- C in place of one Pt atom 4.0 Å below the Si-terminated PtSi(011) surface, axes b < a < c, C relaxes off the site: rev-vdW-DF2 (remark: this method missed its lab check on pure metals) substitution energy (C taken from gaseous CH4 minus 2 H2, Pt returned to solid Pt) 3.84 eV
- Ni in place of one Si atom 3.5 Å below the Ni-terminated δ-Ni2Si(100) surface, axis convention b < a < c: RPBE on rescaled rev-vdW-DF2 geometries (remark: the same calculation in rev-vdW-DF2 missed its lab check on pure metals; the clean slab may be magnetic) substitution energy (Ni taken from ferromagnetic solid Ni, Si returned to solid Si) 1.73 eV
- Cu_Ta in TaSi$_{2}$(10$\bar{1}$2) (Si-terminated, site depth 0.8 Å): rev-vdW-DF2 (remark: this method missed its lab check on pure metals) substitution energy (Cu taken from solid Cu, Ta returned to solid Ta) 1.62 eV, segregation energy (from the like site 4.2 Å deep, negative if this site is favored) -1.70 eV
- Ru in place of one Rh atom 3.7 Å below the Rh(100) surface: rev-vdW-DF2 (remark: this method missed its lab check on pure metals) substitution energy (Ru taken from solid Ru, Rh returned to solid Rh) 0.06 eV